Calculations on a neutral Pb-on-Sr antisite defect (PbSr) in Sr$_{4}$PbO$_{5}$ (I4) (vs. pure elements, 30 atoms/cell) with HSE06 yield a ΔE$_{f}$ of 3.8 eV.
Calculations on a Cu atom occupying a Hg lattice site (CuHg) in mercury(II) cyanamide (P2$_{1}$/c) (1 of 8 replaced) with rVV10 yield a net spin magnetic moment per cell of 1 μ_B and a largest local magnetic moment (spin contribution) of 0.470 μ_B.
Calculations on Mn substituting for Mo in alpha-MoO3 (Pnma) (12.5% Mn) with rVV10 yield a net spin magnetic moment per cell of 1 μ_B and a largest local magnetic moment (spin contribution) of 0.668 μ_B.
Calculations on W$_{4}$Mo$_{3}$ (C2/m) with PBEsol yield a Θ$_{D}$ (elastic) of 405.9 K.
Calculations on NbMoSi (P-62m) with r2SCAN yield a formation energy of -0.6 eV/atom.
With r2SCAN, we obtain for Mg4PbSe5 (Imm2) a formation energy of -1.2 eV/atom.
With LDA, we obtain for Sc$_{2}$Pd$_{3}$Sn$_{2}$ (11$\bar{2}$0) (R3m) (6.8 Å slab) a WF of 4.0 eV.
Calculations on BaSrMgIn (1 1 0) (F$\bar{4}$3m) (5.8 Å slab) with PBEsol yield an E$_{surf}$ of 0.5 J/m^2.
With r²SCAN+rVV10, we obtain for a Fe atom occupying a Mn lattice site (FeMn) in Rb$_{2}$MnSe$_{2}$ (Ibam) (1 of 6 replaced) (remark: not the ground state) a net spin magnetic moment per cell of 29 μ_B and a largest local magnetic moment (spin contribution) of 4.427 μ_B.
With r²SCAN+D3(BJ), we obtain for a neutral Se-site vacancy (VSe) in TaMo$_{3}$S$_{7}$Se (P3m1) (48 atoms per supercell) an electronic density of states near the Fermi level (within about 0.4 eV) of 0.223 states/eV per atom.
Calculations on FeCo$_{4}$Ni$_{8}$ (0 0 1) (C2/m) (10.1 Å slab) with HSE06 (remark: doubtful: the cells may be in different spin or electronic states, so their differences needn't come from the stated change) yield a magnetic moment per atom of 1.3 μB per atom.
With HSE06, we obtain for LuScNi$_{2}$Ga$_{4}$ (Amm2) an atomic volume of 16 Å3/atom.
Calculations on ordered Hg$_{0.25}$Zn$_{0.75}$Se (P3m1) with HSE06 yield an atomic volume of 25 Å3/atom.
Calculations on Cd$_{2}$GeSe$_{4}$ (1 0 1) (I$\bar{4}$2m) (21.0 Å slab) with HSE06 yield a theoretical direct gap E$_{g}$,dir of 2.454 eV.
With r2SCAN, we obtain for NbMnRu$_{2}$ (C2/m) an electronic density of states near the Fermi level (within about 0.4 eV) of 0.515 states/eV per atom, a spin polarization ratio near the Fermi energy of 53.36 % and a largest local magnetic moment (spin contribution) of 3.647 μ_B.
Calculations on the (100) surface of SnHg3S4 (I-42m) (9.0 Å film) with r2SCAN yield a theoretical bandgap energy of 0.0 eV.
With HSE06, we obtain for the (11-20) surface of Ti2V2C3N (R-3m) (4.4 Å film) a theoretical bandgap energy of 0.0 eV.
With r2SCAN, we obtain for La4H3F9 (Cm) (remark: doubtful: the cell and its end members may not have kept one structure) a LaF$_{3}$–LaH$_{3}$ mixing energy (P63/mmc endmembers as reference) of 28.51 meV atom⁻¹.
With HSE06, we obtain for Ga$_{2}$NP (0 1 0) (Cm) (8.8 Å slab) an IP of 5.3 eV.
With MS-B86bl, we obtain for MgRu$_{2}$Ge$_{2}$ (I4/mmm) an electronic density of states near the Fermi level (within about 0.2 eV) of 0.243 states/eV per atom.
Calculations on Tl substituting for In in Ti5In2Bi (I4/mmm) (1 in 8) with PBEsol yield an electronic density of states near the Fermi level (within about 0.4 eV) of 0.987 states/eV per atom.
Calculations on Sc$_{2}$RuIn (1 1 0) (P4/mmm) (9.2 Å slab) with PET-OMat-S (machine-learned potential) yield an E$_{surf}$ of 1.4 J/m^2.
With EAM (force field), we obtain for TaTi5WCo5 (Imm2) a B$_{0}$ of 136 GPa.
With r²SCAN+SOC, we obtain for Hf$_{2}$ZrNbN$_{4}$ (1 0 0) (I$\bar{4}$m2) (11.2 Å slab) a WF of 2.3 eV.